DFT results

Compound & Symmetry & Case & Method & Remark & Result \\
\hline
pyrite IrO2 & - & H_O, substituted fraction x = 1/16 & GGA-PBEsol & - & density of states within about 0.4 eV of the Fermi level 0.585 states/eV per atom \\
Mn10FeNiCo8 intermetallic & I4/mmm & - & r²SCAN & doubtful & volume 11.6 Å³ per atom \\
GaAl2P2Sb & I-4m2 & - & GGA-PBEsol & doubtful & hole mass (harmonic mean over directions) 0.225 m_e \\
Ca2MgCu4 intermetallic & I4/mcm & (101) facet, 15.0 Å thick & mBEEF & - & work function 3.44 eV \\
SrAgCu intermetallic & P-6m2 & (11-20) facet, 11.2 Å thick & DFT-LDA & - & density of states within about 0.2 eV of the Fermi level 0.392 states/eV per atom \\
palladium zinc arsenide (Pd8Zn2As) & Immm & - & r²SCAN & - & density of states within about 0.4 eV of the Fermi level 0.409 states/eV per atom \\
titanium platinum selenide (TiPt4Se10) & P-3m1 & Pt_i^{0}, 45 atoms per supercell & rVV10 & - & density of states within about 0.4 eV of the Fermi level 0.319 states/eV per atom \\
TaAl intermetallic & I41/amd & (110) facet, 11.1 Å thick & HSE & - & density of states within about 0.2 eV of the Fermi level 0.468 states/eV per atom \\
HfTaMn2 & P4/mmm & (110) surface, 8.7 Å film & r²SCAN & doubtful: it includes the strain energy of another functional's geometry & surface energy 2.28 J/m² \\
Ag2HgGeS4 & I-42m & Se_S, substituted fraction x = 1/16 & r²SCAN & - & lattice constant a 5.648 Å; lattice constant c 11.71 Å; mean distance from the doped site to its 4 nearest neighbours 2.594 Å; change in volume per atom 0.790 % \\
La3Pt4Zn2Cd2 intermetallic & Imm2 & - & DFT-LDA & - & density of states within about 0.4 eV of the Fermi level 0.532 states/eV per atom \\
Ti4Ir2Ru intermetallic & P-1 & - & GGA-PBEsol & - & energy of formation -0.77 eV per atom \\
potassium thallium selenide (KTlSe2) & I4/mcm & (100) facet, 12.0 Å thick & GGA-PBEsol & - & surface energy 0.21 J/m² \\
Li2ReBr6 & P-31m & sheet, 2 layers & HSE & not the ground state & net moment 0.33 μB per atom \\
zirconium tin oxide (ZrSnO4) & C2/c & (010) facet, 10.6 Å thick & HSE & - & calculated smallest direct gap 4.944 eV \\
ordered Hf0.5Ti0.5Al & P4/mmm & Zr_Hf, substituted fraction x = 1/8 & optB88-vdW & doubtful: it includes the strain energy of another functional's geometry & substitution energy -0.19 eV \\